{"formula": "hexagonal gallium nitride", "case": "Zn_{Ga}–Fe_{Ga} pair, charge -1, spin 5/2, about Cs symmetry, nucleus: Ga with 4 N at 1.94 to 1.95 Å, 3.19 Å from the atom with the most spin, mean of 2 alike, the higher in isotropic coupling's size of 2 such", "xc": "HSE06", "remark": "the isotropic part lacks core polarization", "principal ⁶⁹Ga hyperfine value (smallest in size) [MHz]": 5.18, "principal ⁶⁹Ga hyperfine value (middle in size) [MHz]": 5.95, "principal ⁶⁹Ga hyperfine value (largest in size) [MHz]": 8.26}